Crystal & Symmetry & Case & Functional & Remark & E_surf [J m⁻²] \\
\hline
MnGa12 & Im-3 & (001) surface, 3.7 Å film & DFT (r2SCAN) & - & 0.6 \\
ZrIn2Al & I4/mmm & (100) surface, 6.2 Å thick film & DFT (LDA) & doubtful: it includes the strain energy of another functional's geometry & 1.6 \\
Zr2N2O & I4/mmm & (101) surface, 3.8 Å thick film & GAM & doubtful: it includes the strain energy of another functional's geometry & 0.8 \\
MgTiN2 & R-3m & (10-10) surface, 3.5 Å thick film & DFT (LDA) & doubtful: it includes the strain energy of another functional's geometry & 2.6 \\